Relaxed structures from a DFT study of Sn on Ga's site at the As core of the 90° Shockley partial in GaAs (F-43m)

They can include metastable forms and reference structures, such as a clean host or a free molecule. Learned potentials proposed many of the starting structures, and made any amorphous part.

The defect in the dipole's cell (As288Ga287Sn, charge -3), relaxed in r2SCAN:
576
Lattice="19.6274 -19.6999 0.0151 21.968 19.6999 -0.0305 0 0 16.0337" pbc="T T T"
As 20.433 -16.825 0.014
Ga 22.72 -15.992 0.016
As 15.677 -13.539 0.01
As 22.623 -13.535 0.014
Ga 17.996 -12.714 0.015
Ga 24.904 -12.669 0.008
As 10.975 -10.261 0.016
As 17.967 -10.253 0.014
As 24.878 -10.229 0.011
Ga 20.287 -9.434 0.016
As 20.32 -6.979 0.021
As 27.2 -6.983 0.015
Ga 22.638 -6.15 0.021
Ga 29.507 -6.19 0.024
Ga 8.593 -6.114 0.017
Ga 15.699 -6.142 0.01
As 29.54 -3.756 0.022
As 8.502 -3.657 0.019
As 15.824 -3.686 0.009
As 22.752 -3.699 0.032
Ga 3.815 -2.864 0.013
Ga 18.187 -2.873 0.022
Ga 25.075 -2.867 0.029
As 18.52 -0.429 0.025
Ga 1.133 0.417 0.03
Ga 20.847 0.412 0.029
As 28.127 2.803 0.022
As 35.45 2.804 -0.006
As 21.133 2.864 0.021
As 14.353 3.001 0.002
Ga 16.637 3.749 0.013
Ga 23.469 3.692 0.033
Ga 37.75 3.696 -0.015
As 30.59 6.086 0
As 16.709 6.182 0.006
As 23.58 6.154 0.012
Ga 32.93 6.943 -0.009
Ga 19.003 6.992 0.004
Ga 25.909 6.975 0.023
As 12.13 9.424 -0.011
As 19.023 9.438 -0.005
As 25.943 9.438 0.001
Ga 14.438 10.195 -0.004
Ga 21.319 10.265 -0.007
Ga 28.267 10.265 0.007
As 14.418 12.618 0.002
As 21.283 12.717 -0.019
As 28.244 12.729 -0.011
Ga 23.583 13.545 -0.016
As 23.483 15.998 -0.026
Ga 31.849 -3.037 0.08
As 3.47 -0.412 0.086
As 25.332 -0.422 0.052
Ga 7.91 0.403 0.063
Ga 30.523 3.587 0.07
Ga 13.873 0.622 0.285
As 32.338 -0.646 0.382
Ga 11.634 0.616 1.316
As 34.63 -0.59 1.768
Ga 12.174 -6.051 1.947
As 12.235 -3.568 1.859
As 10.962 2.937 1.906
As 16.983 -16.825 2.011
Ga 19.28 -15.988 2.019
As 19.17 -13.533 2.016
As 26.046 -13.498 1.997
Ga 14.463 -12.751 2.013
Ga 21.474 -12.71 2.017
As 14.463 -10.266 2.01
As 21.442 -10.255 2.017
As 28.305 -10.246 1.998
Ga 30.613 -9.482 2.009
Ga 9.812 -9.393 2.025
Ga 16.797 -9.435 2.02
Ga 23.745 -9.418 2.019
As 30.601 -7.063 2.02
As 16.836 -6.967 2.029
As 23.776 -6.97 2.022
As 9.825 -6.899 2.015
Ga 32.906 -6.328 2.036
Ga 19.174 -6.154 2.028
Ga 26.086 -6.143 2.019
As 5.029 -3.666 2.026
As 19.297 -3.696 2.04
As 26.188 -3.696 2.029
Ga 35.113 -2.985 1.956
Ga 21.639 -2.862 2.038
Ga 28.511 -2.884 2.042
Ga 14.678 -2.811 1.991
As 28.736 -0.427 2.025
Ga 39.303 0.419 1.979
As 4.239 2.876 2.005
As 17.71 2.862 2.017
As 24.623 2.866 2.032
Ga 34.143 3.556 1.983
Ga 20.015 3.693 2.026
Ga 27.009 3.656 2.043
Ga 6.49 3.763 1.968
Ga 13.207 3.825 1.978
As 27.079 6.136 2.019
As 34.098 6.066 1.984
As 13.268 6.242 2.006
As 20.125 6.151 2.01
Ga 29.429 6.933 2.023
Ga 8.703 7.026 1.954
Ga 15.575 6.984 2.01
Ga 22.436 6.983 2.015
As 15.583 9.414 2.007
As 22.471 9.443 2.001
As 29.459 9.427 2.001
Ga 17.87 10.244 1.999
Ga 24.784 10.273 2.003
As 17.834 12.687 1.986
As 24.761 12.734 1.992
Ga 20.116 13.524 1.984
Ga 27.077 13.573 1.998
As 20.016 15.973 1.97
Ga 22.29 16.815 1.975
As 21.99 19.273 1.988
As 32.901 -3.929 2.067
Ga 7.347 -2.787 2.067
As 15.195 -0.401 2.072
As 21.917 -0.412 2.06
Ga 4.66 0.428 2.074
Ga 17.484 0.405 2.05
Ga 24.269 0.416 2.067
As 31.703 2.767 2.059
As 7.042 -0.333 2.211
Ga 31.086 0.361 2.167
As 11.747 -0.36 3.643
Ga 35.745 0.367 3.833
Ga 11.187 -2.749 3.919
As 38.139 -0.432 3.929
Ga 9.854 3.812 3.935
As 20.442 -16.823 4.021
Ga 22.73 -15.99 4.026
As 15.672 -13.552 4.012
As 22.621 -13.538 4.021
Ga 17.992 -12.722 4.017
Ga 24.911 -12.706 4.016
As 10.977 -10.267 4.02
As 17.97 -10.261 4.019
As 24.872 -10.261 4.019
Ga 13.298 -9.392 4.005
Ga 20.29 -9.437 4.021
Ga 27.168 -9.446 4.009
As 20.33 -6.982 4.025
As 27.17 -7.016 4.022
As 13.318 -6.902 3.987
Ga 29.47 -6.244 4.021
Ga 15.674 -6.113 4.03
Ga 22.648 -6.145 4.026
Ga 8.67 -6.002 4.025
As 29.502 -3.834 4.042
As 36.236 -3.758 3.985
As 22.772 -3.694 4.032
As 15.766 -3.647 4.044
As 8.699 -3.493 4.033
Ga 31.785 -3.042 4.041
Ga 3.788 -2.874 4.017
Ga 18.149 -2.856 4.04
Ga 25.098 -2.859 4.04
As 3.455 -0.418 4.024
Ga 1.136 0.42 4.006
As 35.409 2.827 3.971
As 14.277 2.87 3.967
As 21.142 2.867 4.029
As 7.571 3.004 3.998
Ga 16.576 3.677 4.013
Ga 23.482 3.699 4.031
Ga 37.732 3.683 3.972
As 16.682 6.13 4.011
As 30.593 6.081 4.038
As 9.845 6.241 3.95
As 23.59 6.164 4.016
Ga 32.93 6.934 3.994
Ga 12.137 7.027 4.008
Ga 18.98 6.96 4.012
Ga 25.923 6.99 4.014
As 12.13 9.449 4.01
As 19.01 9.413 4.001
As 25.966 9.461 4.003
Ga 14.443 10.198 4.018
Ga 21.307 10.25 4.003
Ga 28.298 10.3 3.999
As 14.425 12.617 4.026
As 21.273 12.704 3.991
As 28.306 12.786 3.993
Ga 16.684 13.498 3.989
Ga 23.571 13.534 3.992
As 23.464 15.987 3.983
Ga 18.855 16.816 3.964
As 18.476 -0.411 4.107
As 25.404 -0.416 4.056
Ga 27.79 0.326 4.147
Ga 14.044 0.396 4.06
Ga 20.814 0.415 4.073
As 28.15 2.807 4.057
Ga 30.559 3.577 4.076
As 31.46 -0.683 4.269
Ga 8.076 0.617 4.297
Ga 10.309 0.608 5.338
As 34.863 -0.464 5.912
Ga 39.267 0.409 5.95
As 10.938 2.931 5.916
As 16.96 -16.83 6.01
Ga 19.266 -15.999 6.021
As 19.161 -13.54 6.024
As 26.045 -13.495 6.034
Ga 14.496 -12.716 6.014
Ga 21.468 -12.716 6.026
As 21.436 -10.26 6.027
As 14.479 -10.243 6.005
As 28.311 -10.247 6.01
Ga 30.613 -9.459 6.028
Ga 9.812 -9.396 6.021
Ga 16.81 -9.428 6.02
Ga 23.739 -9.423 6.021
As 16.849 -6.968 6.018
As 23.769 -6.975 6.032
As 30.603 -7.037 6.031
As 9.824 -6.903 6.027
Ga 32.906 -6.279 6.036
Ga 19.185 -6.155 6.027
Ga 26.079 -6.153 6.03
Ga 12.17 -6.054 6.011
As 32.878 -3.864 6.044
As 5.004 -3.697 6.012
As 19.31 -3.701 6.028
As 26.179 -3.712 6.045
As 12.222 -3.567 6.012
Ga 21.652 -2.868 6.034
Ga 35.086 -2.922 5.977
Ga 7.307 -2.809 6.015
Ga 28.473 -2.845 6.028
As 21.956 -0.42 6.046
Ga 24.285 0.414 6.044
As 4.234 2.881 6.019
As 17.686 2.859 6.027
As 24.619 2.869 6.035
Ga 13.228 3.721 5.981
Ga 20.006 3.683 6.025
Ga 26.99 3.683 6.032
Ga 34.207 3.652 6.001
Ga 6.496 3.765 6.026
As 20.119 6.144 6.018
As 34.146 6.13 5.994
As 13.255 6.168 5.998
As 27.071 6.155 6.02
Ga 8.709 7.018 5.971
Ga 15.558 6.954 6.013
Ga 22.433 6.974 6.017
Ga 29.415 6.965 6.013
As 15.58 9.389 6.016
As 22.467 9.433 6.007
As 29.453 9.447 6.007
Ga 17.868 10.23 6.002
Ga 24.781 10.26 6.004
As 17.837 12.675 5.987
As 24.751 12.718 5.995
Ga 20.115 13.531 5.991
Ga 27.065 13.549 5.99
As 20.017 15.985 5.974
Ga 22.293 16.827 5.985
As 21.999 19.286 5.982
Ga 14.631 -2.783 6.071
As 29.017 -0.485 6.084
As 6.757 -0.398 6.099
Ga 32.523 0.346 6.126
Ga 4.48 0.419 6.059
Ga 17.298 0.415 6.102
As 31.886 2.773 6.052
As 14.907 -0.332 6.216
As 10.199 -0.384 7.645
Ga 10.812 -2.772 7.918
Ga 35.908 0.343 7.944
Ga 9.869 3.782 7.935
As 20.432 -16.825 8.029
Ga 22.719 -15.992 8.032
As 15.678 -13.539 8.022
As 22.623 -13.535 8.031
Ga 17.996 -12.713 8.03
Ga 24.904 -12.67 8.025
As 10.976 -10.26 8.028
As 17.967 -10.252 8.03
As 24.877 -10.23 8.027
Ga 13.309 -9.421 8.012
Ga 20.287 -9.434 8.032
Ga 27.18 -9.423 8.015
As 20.32 -6.978 8.037
As 27.198 -6.986 8.031
As 13.35 -6.946 7.993
Ga 22.639 -6.15 8.037
Ga 29.504 -6.195 8.04
Ga 8.593 -6.114 8.031
Ga 15.699 -6.142 8.026
As 29.534 -3.762 8.035
As 36.237 -3.781 7.969
As 8.502 -3.657 8.036
As 15.824 -3.686 8.025
As 22.753 -3.699 8.047
Ga 3.815 -2.864 8.029
Ga 18.187 -2.873 8.037
Ga 25.077 -2.867 8.043
As 18.521 -0.429 8.04
As 38.234 -0.439 7.983
Ga 27.708 0.32 7.96
Ga 1.132 0.417 8.043
Ga 20.848 0.411 8.041
As 28.134 2.801 8.02
As 35.45 2.806 7.983
As 7.627 2.885 8.006
As 21.134 2.864 8.033
As 14.353 3.002 8.019
Ga 30.535 3.58 7.993
Ga 16.637 3.749 8.029
Ga 23.471 3.692 8.031
Ga 37.748 3.697 7.993
As 30.592 6.083 8.001
As 9.839 6.214 7.97
As 16.709 6.182 8.024
As 23.58 6.154 8.025
Ga 32.93 6.943 7.992
Ga 12.136 6.997 7.999
Ga 19.002 6.992 8.02
Ga 25.909 6.974 8.021
As 12.13 9.425 8.007
As 19.023 9.438 8.012
As 25.943 9.439 8.014
Ga 14.437 10.196 8.015
Ga 21.319 10.265 8.009
Ga 28.267 10.265 8.008
As 14.416 12.62 8.021
As 21.283 12.718 7.997
As 28.245 12.729 8.003
Ga 16.685 13.481 7.986
Ga 23.583 13.545 7.999
As 23.482 15.999 7.989
Ga 18.855 16.8 7.979
Ga 31.841 -3.044 8.084
As 3.47 -0.412 8.101
As 25.343 -0.423 8.061
Ga 7.91 0.403 8.08
As 32.312 -0.655 8.348
Ga 13.873 0.622 8.302
Ga 11.634 0.617 9.334
As 34.627 -0.577 9.794
As 12.236 -3.567 9.875
As 10.963 2.938 9.923
As 16.982 -16.825 10.021
Ga 19.279 -15.988 10.033
As 19.17 -13.533 10.032
As 26.046 -13.497 10.014
Ga 14.475 -12.746 10.027
Ga 21.474 -12.71 10.033
As 14.466 -10.262 10.025
As 21.442 -10.256 10.034
As 28.306 -10.245 10.015
Ga 30.613 -9.48 10.027
Ga 9.816 -9.39 10.034
Ga 16.8 -9.434 10.036
Ga 23.745 -9.419 10.036
As 30.601 -7.061 10.037
As 16.836 -6.966 10.045
As 23.775 -6.971 10.039
As 9.826 -6.897 10.031
Ga 19.175 -6.154 10.044
Ga 26.084 -6.147 10.036
Ga 12.175 -6.05 9.962
As 5.029 -3.667 10.041
As 26.185 -3.699 10.045
Ga 35.113 -2.969 9.972
Ga 14.678 -2.81 10.008
As 28.73 -0.434 10.041
Ga 39.306 0.418 9.99
As 31.77 2.706 9.953
As 4.238 2.876 10.021
As 17.711 2.862 10.033
As 24.609 2.865 10.042
Ga 34.205 3.571 9.988
Ga 20.017 3.693 10.04
Ga 26.981 3.669 10.003
Ga 6.49 3.763 9.985
Ga 13.207 3.825 9.995
As 27.072 6.143 10.03
As 34.107 6.074 9.991
As 13.268 6.243 10.023
As 20.126 6.151 10.026
Ga 8.703 7.027 9.971
Ga 15.575 6.985 10.027
Ga 22.436 6.983 10.027
Ga 29.412 6.953 9.989
As 15.583 9.415 10.025
As 22.471 9.443 10.016
As 29.458 9.44 10.012
Ga 17.87 10.245 10.015
Ga 24.784 10.273 10.016
As 17.834 12.688 10
As 24.761 12.734 10.008
Ga 20.116 13.524 10
Ga 27.077 13.572 10.012
As 20.017 15.973 9.984
Ga 22.291 16.815 9.991
As 21.991 19.273 10.002
Ga 32.905 -6.317 10.055
As 32.899 -3.916 10.082
As 19.297 -3.696 10.056
Ga 21.639 -2.863 10.053
Ga 28.508 -2.893 10.058
Ga 7.347 -2.788 10.083
As 15.195 -0.401 10.088
As 21.916 -0.413 10.073
Ga 4.659 0.428 10.09
Ga 17.486 0.405 10.066
Ga 24.269 0.411 10.07
As 7.041 -0.333 10.228
Ga 31.098 0.297 10.175
As 11.747 -0.36 11.66
Ga 35.77 0.357 11.834
Ga 11.187 -2.749 11.936
As 38.158 -0.433 11.948
As 20.44 -16.823 12.037
Ga 22.729 -15.99 12.043
As 15.676 -13.551 12.029
As 22.621 -13.538 12.038
Ga 17.996 -12.721 12.034
Ga 24.911 -12.706 12.033
As 10.983 -10.251 12.037
As 17.97 -10.261 12.036
As 24.872 -10.261 12.036
Ga 13.308 -9.385 12.022
Ga 20.29 -9.438 12.038
Ga 27.168 -9.446 12.026
As 20.328 -6.983 12.042
As 27.17 -7.015 12.04
As 13.32 -6.897 12.004
Ga 29.471 -6.244 12.038
Ga 15.677 -6.11 12.047
Ga 22.646 -6.149 12.044
Ga 8.671 -6.001 12.042
As 36.24 -3.76 11.996
As 22.765 -3.698 12.049
As 8.699 -3.493 12.05
Ga 3.788 -2.875 12.034
As 3.455 -0.419 12.04
Ga 1.136 0.42 12.021
As 35.426 2.821 11.99
As 14.279 2.87 11.984
As 21.141 2.867 12.045
As 7.571 3.004 12.014
Ga 16.578 3.677 12.029
Ga 23.478 3.702 12.047
Ga 37.747 3.684 11.989
Ga 9.854 3.813 11.952
As 16.683 6.129 12.027
As 9.845 6.242 11.967
As 23.588 6.166 12.033
Ga 12.137 7.029 12.025
Ga 18.981 6.96 12.028
Ga 25.917 6.994 12.029
Ga 32.982 6.958 12.01
As 19.011 9.412 12.016
As 12.13 9.451 12.028
As 25.964 9.463 12.019
Ga 14.442 10.203 12.035
Ga 21.308 10.249 12.019
Ga 28.294 10.302 12.015
As 14.424 12.623 12.042
As 21.274 12.704 12.007
As 28.305 12.787 12.009
Ga 16.686 13.497 12.004
Ga 23.571 13.533 12.009
As 23.464 15.987 11.999
Ga 18.859 16.814 11.98
As 29.503 -3.833 12.061
As 15.767 -3.645 12.061
Ga 31.784 -3.032 12.059
Ga 18.15 -2.856 12.056
Ga 25.089 -2.873 12.058
As 18.477 -0.411 12.123
As 25.377 -0.428 12.073
Ga 14.045 0.396 12.076
Ga 20.815 0.415 12.087
As 28.009 2.77 12.073
Sn 30.562 3.551 12.103
As 30.596 6.202 12.052
Ga 27.761 0.261 12.169
As 31.417 -0.675 12.321
Ga 8.075 0.617 12.314
Ga 10.309 0.608 13.355
As 34.904 -0.474 13.921
As 10.938 2.93 13.932
As 16.961 -16.83 14.033
Ga 19.267 -15.999 14.04
As 19.162 -13.54 14.042
Ga 14.507 -12.712 14.033
Ga 21.469 -12.716 14.044
As 21.436 -10.26 14.045
As 14.481 -10.24 14.024
As 28.311 -10.246 14.027
Ga 30.613 -9.457 14.045
Ga 9.816 -9.393 14.046
Ga 16.813 -9.427 14.038
Ga 23.739 -9.424 14.039
As 16.85 -6.967 14.036
As 23.769 -6.976 14.049
As 30.605 -7.034 14.049
As 9.824 -6.901 14.045
Ga 19.185 -6.155 14.044
Ga 26.078 -6.154 14.048
Ga 12.171 -6.053 14.029
As 5.004 -3.698 14.029
As 19.309 -3.702 14.045
As 12.222 -3.566 14.029
Ga 35.097 -2.934 13.993
Ga 7.307 -2.809 14.032
Ga 28.473 -2.847 14.049
Ga 39.276 0.41 13.97
As 4.234 2.881 14.036
As 17.687 2.859 14.044
Ga 13.229 3.721 13.997
Ga 20.008 3.683 14.044
Ga 34.266 3.662 14.028
Ga 6.496 3.766 14.043
As 20.12 6.144 14.036
As 34.153 6.135 14.021
As 13.255 6.168 14.014
As 27.062 6.162 14.041
Ga 8.709 7.019 13.988
Ga 15.558 6.954 14.029
Ga 22.433 6.974 14.037
As 15.581 9.389 14.03
As 22.467 9.433 14.025
As 29.451 9.461 14.029
Ga 17.869 10.229 14.018
Ga 24.78 10.26 14.025
As 17.838 12.673 14.002
As 24.751 12.718 14.012
Ga 20.116 13.529 14.008
Ga 27.065 13.548 14.009
As 20.019 15.983 13.991
Ga 22.295 16.826 14.002
As 22.005 19.286 14.001
As 26.045 -13.495 14.051
Ga 32.907 -6.272 14.054
As 32.88 -3.854 14.064
As 26.177 -3.713 14.064
Ga 21.649 -2.869 14.053
Ga 14.632 -2.782 14.088
As 29.001 -0.481 14.116
As 6.756 -0.399 14.116
As 21.949 -0.421 14.064
Ga 4.479 0.418 14.076
Ga 17.3 0.415 14.119
Ga 24.276 0.41 14.07
As 24.6 2.869 14.058
Ga 26.956 3.697 14.099
Ga 29.397 6.985 14.075
As 14.908 -0.332 14.233
Ga 32.577 0.287 14.162
As 31.958 2.734 14.207
As 10.199 -0.384 15.661
Ga 10.812 -2.773 15.936
Ga 13.309 -9.422 16.032
Ga 27.181 -9.421 16.032
As 13.349 -6.946 16.011
As 36.243 -3.787 15.987
As 38.241 -0.44 16.003
Ga 27.692 0.323 15.991
Ga 35.918 0.345 15.961
As 7.627 2.885 16.023
Ga 9.869 3.781 15.951
As 9.839 6.214 15.987
Ga 12.136 6.996 16.015
Ga 16.688 13.476 16.003
Ga 18.859 16.798 15.997
